r2SCAN predicts that Na2Cu4TiWTe8 (I-4m2) has a net magnetic moment of 0.00 μB/atom.

HSE06 predicts that CuGe₂O₅ (Pmc2₁, no. 26) has a net magnetic moment of 0.00 μB/atom.

r2SCAN+rVV10 predicts that BaTeF6 (P21/c) has a net magnetic moment of 0.00 μB/atom.

r2SCAN+U gives Dy₂V₂O₇ (Fd3̄m, no. 227) (remark: 4f moments left out) a net magnetic moment of 0.18 μB/atom.

HSE06 predicts that Ca2PtSi (Cmcm) has a net magnetic moment of 0.00 μB/atom.

r2SCAN+rVV10 predicts that ZnAlAsSe (P3m1, no. 156) has a net magnetic moment of 0.00 μB/atom.

r2SCAN predicts that Pd₄CuH₂ (Immm, no. 71) has a net magnetic moment of 0.00 μB/atom.

r2SCAN+rVV10 predicts that VW7 (Im-3m) has a net magnetic moment of 0.00 μB/atom.